Computed values

With DFT (r2SCAN), we obtain for arsenic at an interstitial site (As$_{\mathrm{i}}$) in ordered Ga$_{0.75}$Al$_{0.25}$P in P$\bar{4}$3m (atomically ordered alloy) a d$_{min}$(As–Ga), q = -1 of 2.29 Å.

Calculations on a surface Al atom (bonded to 6 Al, and to N of the adsorbate; 0.7 Å above the adsorbate-free surface's top heavy atom) beside intact adsorbed SiMe2(NMe2)2 on bare (111)-oriented aluminum surface (surface coverage 0.91 nm⁻²) with r2SCAN on r2SCAN+rVV10 geometries yield an Al Bader charge (ground state) of 0.52 e and a q$_{Bader}$(Al) with the core hole (hole charge included) of -0.52 e.

With LAK on r2SCAN geometries, we obtain for an O atom (bonded to 2 In and 1 Ga; to 3 In and 1 Ga without the defect; 3.50 Å from the defect) at interstitial H (charge +1; as a hydroxyl; nearest metals Ga at 2.5 Å, In at 2.5 Å, Ga at 2.7 Å, In at 2.7 Å and Ga at 3.0 Å) in a-InGaO (In:Ga = 3:1) (remark: such values missed their lab check; a learned potential made the glass; includes a lasting rearrangement of the glass) a C_Q (e²qQ/h) of ¹⁷O of 4.38 MHz.

With r2SCAN+rVV10, we obtain for the reaction Sn(CH3COO)* + 3 F* → Sn vacancy + SnF3(CH3COO)(g) at a top Sn atom (originally bonded to 6 F) on SnF4(001) (1.65 nm² cell) (remark: not checked against measurements) a desorption energy of the etching product of 4.46 eV.

With RPBE//rev-vdW-DF2, we obtain for Si$_{3}$H$_{8}$_ad → SiH$_{3}$SiH$_{2}$_ad + SiH$_{3}$_ad on Br-precovered NbSi$_{2}$(10$\bar{1}$2) (Si-term., 6.5 Br_ad/nm²) (simulation cell of 1.53 nm² in the surface plane) (remark: the surface itself rearranges; an adsorbed state may be short-lived; the layer rearranges into a higher form than its reference, and a lower one may exist; only an estimate, as no saddle converged; the reactant is unbound in this method, so this means little) a barrier height from the adsorbed reactant to the transition state of 3.50 eV.

Calculations on one H sitting in an O vacancy of amorphous In-Ti oxide having In:Ti = 5:1 (charge state -1, H bonded to two In atoms (1.86 and 2.14 Å), closest O 2.57 Å away from H) with DFT (r2SCAN) (remark: a learned potential made the glass; this method's wavenumbers just missed their lab check) yield a harmonic ν$_{max}$ of H of 1357 cm⁻¹ and a Bader charge on H of -0.46 e.

With rev-vdW-DF2//r2SCAN+rVV10, we obtain for a neutral Pb atom on Si's site in clean Sb-terminated Si(001)-(2×1) (2.36 nm² slab cell) (remark: r2SCAN+rVV10 missed its lab check; includes a rearrangement of the surface) an energy change on moving the atom from the ninth to the third layer, beneath a dimer row of 0.14 eV.

With DD-PBE0 on HSE06 geometries, we obtain for C on O's site next to Sn on Ga's site in beta-Ga2O3 in C2/m (charge 0, spin 1/2, on the Ga site with 6 O at a mean 2.00 Å and the O site with 3 Ga at a mean 1.87 Å, about Cs symmetry, nucleus: O with 3 Ga at 1.86 to 1.95 Å, 2.99 Å from the atom with the most spin, mean of 2 alike) (remark: this charge is never the stable one) an a$_{iso}$(¹⁷O) of -6.24 MHz, an anisotropic part b of the ¹⁷O hyperfine interaction (A∥ = a$_{iso}$ + 2b) of -2.39 MHz, an oxygen-17 quadrupole coupling constant (QCC) of 4.97 MHz and a N↑ − N↓ in the atom's Voronoi cell of 0.013 electrons.

Calculations on an ordered monolayer of the sulfonic acid C10H5F17O3S (R-SO3H → RSO3* + H*, R = 1H,1H,2H,2H-perfluorodecyl, H* on a surface anion) on uncoated MgO(100) substrate (coverage 2.84 molecules nm⁻², 1 per surface cell) with optB88-vdW on rev-vdW-DF2 geometries (remark: this kind of calculation missed its lab check; such changes were mostly too negative) yield a coating-induced work function change Δφ from the vacuum level shift under flat-band conditions of 1.84 eV.

With DFT (PBEsol), we obtain for rhenium cluster (n = 3) on a bare GaN(10$\bar{1}$0) substrate (putative global minimum, unreacted with the surface) (remark: the same calculation in r2SCAN+rVV10 missed its lab check; rests on an intact structure that is metastable against reacting with the surface) a binding energy per atom relative to isolated adatoms (positive = bound) of 1.41 eV and an adatom detachment energy (one atom, final state an isolated adatom) of 2.00 eV.

With RPBE-D3//r2SCAN+rVV10, we obtain for CoCp2 adsorbed on fluorinated bixbyite Y2O3(111), with 3.1 bridging F per nm² (intact molecule, surface coverage 0.52 nm^-2) (remark: not checked against measurements) a binding energy to the surface (negative if bound) of -1.13 eV.

Calculations on SiC in F$\bar{4}$3m ([110] compression with full transverse and shear relaxation) with DFT (r2SCAN) yield a lateral strain ε$_{lat}$ normal to the plane containing the load axis and [001] at 12% longitudinal compressive strain of -0.8 %.

With one-shot HSE06 on r2SCAN+rVV10 orbitals and geometries, we obtain for a free-standing (100) slab of antipolar orthorhombic (Pbca) Hf$_{0.5}$Zr$_{0.5}$O$_{2}$ with 6 cation layers (indexed with a = 10.0 Å, b = 5.2 Å, c = 5.1 Å, alternating Hf/Zr layers, coverage of 3 H$_{2}$O per 27 Å² surface cell on each side) (remark: not checked against measurements; some molecules are loosely bound and turn easily; sensitive to the arrangement of H; the k-mesh can miss a band edge) an ionisation energy (mean of both faces) of 7.29 eV and a mean electron affinity of the two faces of 1.42 eV.

With harmonic transition-state theory on optB88-vdW//rev-vdW-DF2, we obtain for the decomposition of Al(C2H5)2(Cp)* into Al(C$_{2}$H$_{5}$)$_{2}$* and (Cp)* on Al/Ru-terminated RuAl(110) (remark: the same calculation in rev-vdW-DF2 missed its lab check on barriers) a log10 of the reverse rate constant in s⁻¹ at 300 °C, per site at unit coverages of 8.7 and a log10 of the fraction of gas-phase collisions with the surface that lead to reaction at 300 °C of 0.0.

With LAK on r2SCAN geometries, we obtain for an In atom (bonded to 6 O; 3.58 Å from the defect) at interstitial H (charge +1; as a hydroxyl; nearest metals Ga at 2.3 Å, In at 2.7 Å, In at 2.7 Å, In at 2.9 Å and In at 2.9 Å) in amorphous 3:1:2 indium-gallium-zinc oxide (remark: such values missed their lab check, which had only other elements; a learned potential made the glass; includes a lasting rearrangement of the glass) a C_Q (e²qQ/h) of ¹¹⁵In of -114 MHz.

With DFT (PBEsol), we obtain for the band of the O-H stretch of weakly hydrogen-bonded OH bonded to Si and Sn (one mode per cell) at the reacting site after the step Sn-O-H* + HfCl4 → Sn-O-HfCl3* + HCl (earlier: SnCl4 binds at O-H and loses Cl as HCl, then H2O replaces the grafted group's Cl with OH, releasing HCl (three times)) on (101)-oriented alpha-cristobalite SiO$_{2}$ with 4.9 Q3 Si-OH surface sites per nm² (lateral cell size 1.6 nm²) (remark: such values missed their lab check in r2SCAN+rVV10; the product may have lower forms) a band position (harmonic approximation) of 3322 cm⁻¹.